Compound  Space group  System  Functional  Result
Au2Zn2In  P4/mbm  -  r2SCAN+SOC  volume 18 Å³/atom
Rb3KAu2Sb2  Pm  Cs substituting for Rb (site 1 of 3), 1 in 12  r²SCAN  lattice constant a 6.502 Å; lattice constant b 6.881 Å; lattice constant c 7.029 Å; mean distance from the doped site to its 15 nearest neighbours 4.049 Å; change in volume per atom 0.759 %